Computed values

r2SCAN ΔSCF on r2SCAN+rVV10 geometries gives a Ru atom (bonded to 5 O, and to 2 Ru of the surface) of intact adsorbed Ru(acac)3 on bare Ru(0001) slab (adsorbate coverage of 0.63 per nm²) (remark: its lab check passed, but had no case like this; partly dissociated, with a bond stretched by over 18%; less sure for a transition metal in a compound) a core-level Ru 3d5/2 binding energy (from the Fermi level, calibrated to one measured line) of 280.62 eV, a core-level Ru 3d5/2 binding-energy shift (relative to the substrate's own line) of 0.63 eV, an initial-state part of the Ru 3d5/2 shift (relative to the substrate's own line) of 0.38 eV and a final-state (screening) part of the Ru 3d5/2 shift (relative to the substrate's own line) of 0.25 eV.